Computed values

With r2SCAN molecular dynamics, we obtain for one impact of a neutral 25 eV Ar atom on Cl/Si(100) at a coverage of 10.2 atoms/nm² (starting from the clean p(2×2) buckled-dimer surface) (incident along the normal, aimed at a point 0.1 Å from the highest atom, which is Cl, on a line that passes 0.10 Å from Cl 1.0 Å above the top and 1.68 Å from Si at the top, slab at 0 K) (remark: one trajectory, not a mean) a residual kinetic energy of the retained atoms when the run ends at 505 fs of 7.53 eV, a potential energy change at the end of the simulation (505 fs) of 11.82 eV and a cumulative energy removed by heat-bath damping at the end of the run (t = 505 fs) of 5.58 eV. Calculations on one impact of a neutral 15 eV Ar atom on clean monoclinic HfO₂(1̄11) surface (incident along the normal, aimed at a point 0.1 Å from the highest atom, which is O, on a line that passes 0.10 Å from O at the top and 1.82 Å from Hf 0.9 Å below the top, slab at 0 K) with r2SCAN molecular dynamics (remark: one trajectory, not a mean) yield a residual kinetic energy of the retained atoms when the run ends at 229 fs of 5.66 eV, a potential energy change at the end of the simulation (229 fs) of 6.79 eV and a cumulative energy removed by heat-bath damping at the end of the run (t = 229 fs) of 1.56 eV.